Computed values

formula	case	theory	remark	result
β-Ga2O3 (010) surface without adsorbates	Si atom (in SiH2; bonded to 2 H, and to 2 O of the surface) of reacted SiH2I2 (split into SiH2 (on O) and 2 × I (on Ga)), surface coverage 0.73 nm⁻²	r2SCAN+rVV10	the surface is metastable, as it has a lower form; other products may be lower	min. Si-H bond distance 1.47 Å; longest Si–H bond length 1.55 Å; shortest Si–O bond length to the surface 1.60 Å; d_max(Si–O_surf) 1.66 Å; height relative to the topmost heavy atom of the surface before adsorption 1.1 Å
dried amorphous SiO2, with strained, exposed Si and 1.4 free OH per nm²	Si atom (bonded to 2 H and 2 N) of intact adsorbed SiH2(NEt2)2, coverage 0.69 per nm²	r2SCAN+rVV10	one small patch, and a learned potential made the glass; the surface is metastable, as it has a lower form; at best metastable, as a reacted form is lower	min. Si-H bond distance 1.47 Å; longest Si–H bond length 1.48 Å; min. Si-N bond distance 1.70 Å; longest Si–N bond length 1.86 Å; height relative to the topmost heavy atom of the surface before adsorption 0.1 Å